[r2SCAN+rVV10] clean Mo(110), reaction MoCl5 → MoCl4* + Cl* at a full inhibitor layer of 3-hexyne (bound by hexyne → C6H9* + ½ H2; 3.3 per nm²), less one molecule per cell,, 1.54 nm² cell (remark: an unconfirmed saddle): q_Bader of the reacting Cl atom at the transition state = -0.61 e